Simulation summary

r²SCAN+rVV10 run on Nb2Se (space group P4/nmm), (001)-oriented surface finished: specific surface energy = 0.27 J/m²
HSE06 run on CrBe8Si7As12P4 (space group P1) finished: calculated electronic band gap = 1.23 eV
r²SCAN+rVV10 run on HfMnAs (space group Pnma) finished: density ρ = 10.84 g/cm^3, E_compound − E_competing phases = -16 meV per atom, cohesive energy = 5.20 eV per atom, density of states at the Fermi energy = 0.54 per eV per atom
r²SCAN+rVV10 run on Ge2Te2Se (space group Cmc21) finished: Wulff shape elongation = 1.04, flatness of the equilibrium crystal shape = 1.12, percentage of total facet area from the dominant form in the equilibrium morphology = 25 %, average surface energy of the equilibrium crystal shape = 0.321 J/m², nanoparticle formation energy (size 5 nm) = 0.016 eV per atom, sphericity of the Wulff shape = 0.92
r²SCAN, with a whole hole run on Ti2GeN (space group P63/mmc), element: N, hole: whole finished: first inflection point of the N K-edge with a full core hole = 397.8 eV, N K-edge first-peak energy with a full core hole = 400.8 eV, N K-edge XANES first-peak cross section (full core hole) = 1.928 Mb, position of the most intense feature in the nitrogen K-edge spectrum calculated with a full 1s hole = 400.8 eV
BEEF-vdW, on RPBE's structures run on Mg7Au2In (space group I4/mmm), (001) surface finished: ΔE_ads of Cl* (DFT, BEEF-vdW) = -2.37 eV
r²SCAN+rVV10 run on CoGa2Se4 (space group P-3m1) finished: E_form = -0.56 eV per atom
r²SCAN run on PbZrO3 (space group Pbam), (001) surface finished: ionization potential (semilocal DFT) = 5.18 eV, electron affinity (semilocal DFT) = 1.91 eV
r²SCAN+rVV10 run on In2Ti2O7 (space group Fd-3m) finished: magnetic moment per atom = 0.00 Bohr magnetons per atom
HSE06 run on Na7Sr8Mn8CoH48 (space group P1) finished: calculated electronic band gap = 2.19 eV
r²SCAN run on Sr2Sc2Ge2O (space group I4/mmm), (001)-oriented surface finished: E_vac − EF = 2.21 eV
r²SCAN run on Fe2Pd (space group Fd-3m), interstitial H finished: H binding energy (one added atom) = -0.28 eV, volume occupied by a single inserted H atom = 3.9 Å³
r²SCAN+rVV10 run on half-Heusler ScPdBi (space group F-43m) finished: E_form = -0.91 eV per atom
r²SCAN run on ScPtAl2 (space group Cmcm), neutral vacancy on the Al sublattice (V_Al) finished: change in net magnetic moment per vacancy = 0.00 μ_B
r²SCAN run on Pt2BiSb (space group P-6m2), (11-20) surface, slab: large finished: *NH3 adsorption energy ΔE from r2SCAN = -0.44 eV
G0W0 from r²SCAN run on ScAlO3 perovskite (space group Pnma) finished: calculated direct bandgap Eg,dir (G0W0 with SOC) = 7.85 eV, calculated Eg,dir − Eg (G0W0+SOC) = 0.15 eV
r²SCAN run on IrGe32Si31 (space group P-43m), (221)-oriented surface finished: specific surface energy = 1.44 J/m²
r²SCAN+rVV10 run on Cu2GeTe2S (space group Cmc21), (001) surface finished: specific surface energy = 0.39 J/m²
r²SCANh run on Cu16MgZn7Si8S32 (space group Cm) finished: magnetic moment per atom = 0.00 Bohr magnetons per atom
r²SCAN run on VS4I (space group C2/c) finished: maximum magnetic moment on an individual atom = 0.71 μ_B, magnetisation μ0M = 0.00 T, magnitude of the spin polarization at the Fermi level = 0.00 %, ferromagnetic stabilization energy relative to the lowest competing magnetic order = -28 meV per magnetic atom
the study of doping limits (r²SCAN, against HSE06's band edges) run on GaN finished: n-type dopability limit below the conduction-band minimum (CBM) = -1.20 eV, p-type pinning energy relative to the VBM = 0.14 eV
r²SCAN run on CoNi8 (space group I4/mmm), (301)-oriented surface finished: ΔE_ads of undissociated N2 at the r²SCAN level = -0.49 eV
PBEsol run on ordered Hf0.5Ti0.5W2 (space group F-43m) finished: rigidity modulus = 95 GPa, E = 251 GPa
the study of a defect in HSE06 (with r²SCAN+rVV10's lattice and size correction) run on ordered CuGaTe1.5S0.5 (space group C2), Zn interstitial (Zn_i) finished: donor ionisation energy EC − ED calculated with HSE06 = 0.84 eV, deepest defect energy level above the VBM or below the CBM, whichever is closer (DFT-HSE06) = 0.72 eV
HSE06 run on OsNb8Mo3O32 (space group P1) finished: calculated electronic band gap = 1.59 eV
r²SCAN run on Zr7Pd3 (space group P63mc) finished: density ρ = 7.46 g/cm^3, E_compound − E_competing phases = 55 meV per atom, cohesive energy = 5.60 eV per atom, density of states at the Fermi energy = 0.97 per eV per atom [experimental value: Zr0.7Pd0.3 (alloy, amorphous): density = 7.86 g/cm³]
HSE06 run on ordered Sr0.9375Ca0.0625Sc2O4 (space group Fmm2) finished: calculated electronic band gap = 4.47 eV
r²SCANh run on Ca7CdGe16O40 (space group Cm) finished: cell volume per atom = 10.7 Å³ per atom
r²SCAN run on NbGe32Si31 (space group P-43m) finished: rigidity modulus = 50 GPa, E = 124 GPa
the study of doping limits (r²SCAN, against HSE06's band edges) run on CuHg2InSe4 (space group I-42m) finished: p-type pinning energy relative to the VBM = 0.26 eV, n-type dopability limit below the conduction-band minimum (CBM) = -0.58 eV, minimum of the electron and hole doping limits = -0.58 eV
r²SCAN, quasi-harmonic to first order run on Ca6ZrO8 (space group Fm-3m) finished: mean linear thermal expansion coefficient at 300 K from r2SCAN = 11.3 ×10⁻⁶ K⁻¹, average linear thermal expansion coefficient from 300 to 1000 K calculated with r2SCAN = 12.6 ×10⁻⁶ K⁻¹, r2SCAN Grüneisen parameter γ at 300 K = 1.52, (∂P/∂T)_V at 300 K (r2SCAN) = 3.55 MPa/K
r²SCAN run on Sr2ZnMoO6 (space group P21/c), (10-2)-oriented surface finished: specific surface energy = 1.03 J/m²